Computed values

Within r²SCAN on HSE06 geometries, Cl_O in monoclinic zirconium(IV) oxide (charge 0, spin 1/2, on the O site with 3 Zr at a mean 2.09 Å, about C1 symmetry, nucleus: Zr with 7 O at 2.06 to 2.30 Å, 5.58 Å from the atom with the most spin) (remark: hardly checked against measurements for such a metal; the orbital term is left out, and may be large; the isotropic part lacks core polarization; in a test radical the isotropic part was over 25% off the all-electron value) is found to have a ⁹¹Zr anisotropic hyperfine coupling constant b (A∥ = a + 2b) of 0.35 MHz.